First-principles data

| Crystal | Symmetry | Case | Method | Remark | Result | observed |
|---|---|---|---|---|---|---|
| (112̄0) trigonal Ga₂CO surface | P3m1, #156 | 10.0 Å film | SevenNet-l3i5 (machine-learned potential) | - | γ_surf 1.01 J m-2 | - |
| rhombohedral InGa₂Al₂Sb₅ | R3m, #160 | - | r2SCAN0+D4 | - | theoretical lowest direct band-gap energy E_dir 1.706 eV | - |
| rhombohedral NbSiC₂ | R3m, #160 | neutral Si vacancy (V_Si), 28-atom cell | PBE | - | average DOS within approximately ±0.4 eV of the Fermi level 0.295 states/eV per atom | - |
| (101̄0) trigonal PdNiBi₂ surface | P3̄m1, #164 | 11.0 Å film | PBE | - | average DOS within approximately ±0.2 eV of the Fermi level 0.697 states/eV per atom | - |
| In3GaSe4 | Pm | - | MACE-MPA-0+D3(BJ) (machine-learned potential) | - | volume 28.8 Å³ per atom | - |
| (112̄0) rhombohedral HgMgTe₂ surface | R3m, #160 | 9.2 Å film | r²SCAN | - | ionization potential (IP) 5.61 eV | - |
| tetragonal dinickel boride (Ni₂B) | I4/mcm, #140 | - | PBE | - | lattice parameter a 4.971 angstrom; c lattice constant 4.273 angstrom; crystallographic density D_x 8.064 g/cm^3; average nearest-neighbor distance 2.132 angstrom; average distance between Ni and its 15 nearest neighbours 2.472 angstrom | a = 4.99, c = 4.244 Å (CuAl2 type), density = 8.05 g/cm³ (tetragonal, theoretical density from lattice) |
| trigonal Al₃PAs₂ | P3m1, #156 | neutral antisite P on the Al sublattice (P_Al) (next to 3 As and 1 P), under +1.2% of biaxial strain in the (0001) plane ({111} on the underlying cubic axes), 24-atom cell | PBEsol | - | mean outward displacement of first-shell atoms from the defect site 0.007 angstrom; greatest distance moved by any host atom 0.092 angstrom | - |
| TaNbSi | P3m1 | - | MACE-MPA-0 (machine-learned potential) | - | single-crystal elastic constant C44 44.15 GPa; VRH Poisson's ratio 0.415; aggregate compressional wave velocity V_P 4.371 km/s; speed of sound (shear waves, polycrystal) 1.663 km/s; Debye temperature from elastic constants 217.5 K | - |
| stetindite (cerium(IV) silicate) | - | - | r2SCAN0 | - | theoretical energy band gap 4.15 eV | - |
| hexagonal MoTaSe₂S₂ | P6̄m2, #187 | Sb on the Ta site (Sb_Ta), 11.1% Sb | PBE+D3(BJ) | - | lattice parameter a 3.295 angstrom; c lattice constant 12.39 angstrom; average nearest-neighbor distance at the 6-coordinate dopant site 2.691 angstrom; atomic volume change ΔΩ/Ω_0 0.819 % | - |
| orthorhombic V₂B₃ | Cmcm, #63 | C on the B site (C_B) (site 3 of 3), 16.7% C | PBE | - | lattice parameter a 3.090 angstrom; unit-cell edge length b 18.10 angstrom; c lattice constant 2.937 angstrom; average nearest-neighbor distance at the 3-coordinate dopant site 1.669 angstrom; atomic volume change ΔΩ/Ω_0 -1.274 % | - |
| (001) monoclinic Ni₃In₂Bi₂ surface | C2/m, #12 | 15.7 Å film | r2SCAN+SOC | doubtful: it includes the strain energy of another functional's geometry | γ_surf 0.55 J m-2 | - |
| AgInNI | C2 | - | HSE06 | - | theoretical energy band gap 0.37 eV | - |
| hexagonal WSnSe₄ | P6̄m2, #187 | In on the Sn site (In_Sn), 1 in 4 | PBE+D3(BJ) | - | substitution energy -0.18 eV | - |
| orthorhombic Re₂MoO₉ | Cmmm, #65 | - | PBE | doubtful | average DOS within approximately ±0.4 eV of the Fermi level 0.291 states/eV per atom | - |
| NaLiTaNbO6 | R3 | - | rSCAN | doubtful: it includes the strain energy of another functional's geometry | formation energy from the elements -2.84 eV/atom | - |
| Bi2Sb2Se3Te3 | R3m | As substituting for Te (site 2 of 3), 1 in 12 | r²SCAN | - | theoretical HOMO-LUMO gap 0.000 eV | - |
| trigonal SrCdSnH₂ | P3m1, #156 | - | PBEsol | doubtful | isotropic shear modulus μ (Hill approximation) 28.79 GPa; aggregate Young's modulus Y (VRH) 70.16 GPa; single-crystal elastic constant C11 101.3 GPa; single-crystal elastic constant C12 36.93 GPa; single-crystal elastic constant C13 20.17 GPa; single-crystal elastic constant C33 48.20 GPa | - |
| trigonal AlBNP | P3m1, #156 | neutral N vacancy (V_N), 36-atom cell | PBE+D3(BJ) | - | theoretical HOMO-LUMO gap 0.000 eV | - |
| 1T-platinum diselenide | - | ultrathin sheet, 2 layers | rev-vdW-DF2 | - | ionization potential (IP) 4.93 eV | - |
| rhombohedral MnBi₂S₂Te₂ | R3m, #160 | - | LDA | doubtful: it includes the strain energy of another functional's geometry | formation energy from the elements -0.23 eV/atom | - |
| SrPd5 | P6/mmm | La substituting for Sr, 1 in 6 | PET-OMat-S (machine-learned potential) | - | substitution energy -1.38 eV | - |
| zinc-blende AlAs | F-43m | (110) surface, 6.0 Å film | PBE | - | ionization potential (IP) 5.36 eV | AlAs (F-43m): ionisation energy = 6 eV |